Crystal	Symmetry	Theory	⟨d⟩ from the Pb site to its 3 NNs [Å]
ordered SnPbS0.5Se1.5	Pm	rev-vdW-DF2	2.926
SnPbSeTe	Pm	r2SCAN+rVV10	3.075
ordered PbS0.125Se0.625Te0.25	Pm	rev-vdW-DF2	3.064
SnPb3Se2Te2	Pm	rVV10	3.145